PBEsol gives ordered MgS0.5Te0.5 (#156) a volume of 27.5 Å³/atom.